Simulation summary

glassy SiO2 of low density, reaction Si-O + NH3 → Si-NH2 + H-O of one molecule with one Si-O bond, at the bond site of the lowest-energy saddle point identified; r2SCAN on r2SCAN+rVV10 geometries (remark: barely checked against measurements; the glass is a bond-switching model; probably about 0.2 eV too low, to judge by coupled cluster on molecules); energy barrier relative to the most stable pre-reaction complex at the bond 1.41 eV